Simulation summary

Formula	Symmetry	Case	Method	Remark	Result
Ba6PN2	C2/m	-	SevenNet-l3i5 (machine-learned potential)	without LO-TO splitting	highest phonon wavenumber at q = 0 (without LO–TO splitting) 264 cm^-1
VMgF6	R-3, #148	Va_Mg^0, 32 atoms per supercell, pure elements as reference	GGA-PBEsol	-	formation enthalpy 6.2 eV